Calculated properties

- Ga16Ge15As8Te8 [P3m1]: r²SCAN E_f -0.20 eV/atom
- Cu4Sn3As [P3m1]: r2SCAN+rVV10 E_f 0.03 eV/atom